Crystal  Case  Method  Remark  Result
fluorinated α-Al2O3 (0001) surface with an F coverage of 10.2 nm⁻²  reaction Al* + 3 F* + 2 H2(g) → Al vacancy + AlH2F(g) + 2 HF(g) at a top Al atom (originally bonded to 3 F and 3 O), on a reconstructed surface, cell area 1.37 nm²  ωB97M-V//r2SCAN+rVV10  r2SCAN+rVV10 missed its lab check on which materials etch; the starting site has a lower form; the surface has many rebuilt forms, and lower ones may exist  overall reaction energy, normalized per atom removed 7.84 eV
polar orthorhombic HfO2 (space group 29) with cation-site Y at 18.8% and compensating O vacancies on 4.69% of the O sublattice  zero external stress, one Hf26Y6O61 SQS supercell, one domain, index 1 for the long axis and 3 for the polar axis, pointing along P relative to fluorite  r2SCAN+rVV10  not checked against measurements; the polar phase is strongly distorted  piezoelectric coefficient e33 -0.14 C/m2; piezoelectric coefficient e31 0.58 C/m2; piezoelectric coefficient e32 -0.04 C/m2; piezoelectric coefficient e15 0.28 C/m2; piezoelectric coefficient e24 0.64 C/m2